Computed values

At the the study of a defect (r²SCAN, against HSE06's band edges) level, phosphorus at the sulfur position in wurtzite-stannite copper zinc germanium sulfide shows a defect's formation energy in mid-gap, under the growth that favours it of 0.93 eV.